Computed values

crystal & symmetry & system & method & result \\
\hline
orthorhombic Be$_{3}$HgS$_{2}$Se$_{2}$ & Pmm2 & (010) in-plane biaxial strain of +1% & r2SCAN & longest distance from Be to its first shell of neighbours 2.254 Å; strain normal to the (010) plane -0.613 % \\
α-beryllium chloride & Ibam & (100) in-plane biaxial strain of -1% & r²SCAN+D3(BJ) & longest distance from Be to its first shell of neighbours 2.021 Å; strain normal to the (100) plane 0.766 % \\